crystal; space group; theory; wavelength at the reflectance minimum [nm]; dip reflectivity R_dip [%]
orthorhombic Sr2RhIrIn4; Amm2, No. 38; r2SCAN meta-GGA; 410; 42
hexagonal Y3Rh2PtIn3; P-62m, No. 189; r2SCAN meta-GGA; 620; 42
tetragonal CaScMgPt2; I-4m2, No. 119; r2SCAN meta-GGA; 470; 39
rhombohedral CuAu4Ga2; R-3m, No. 166; r2SCAN meta-GGA; 480; 48
Ba2Ga2Sn3; C2/m; r2SCAN meta-GGA; 410; 52
orthorhombic Sc3Rh5; Cmmm, No. 65; r2SCAN meta-GGA; 400; 47
tetragonal SrYMg2; P4/mmm, No. 123; r2SCAN meta-GGA; 510; 43
hexagonal Zr3Ru2RhGa3; P-62m, No. 189; r2SCAN meta-GGA; 690; 44
SrCrC; P4/nmm; r2SCAN+rVV10; 430; 23
orthorhombic Co3Ge; Cmcm, No. 63; r2SCAN meta-GGA; 640; 53
hexagonal NbRhGa; P63/mmc, No. 194; r2SCAN meta-GGA; 630; 58
YCuAgSi2; I-4m2; r2SCAN meta-GGA; 530; 44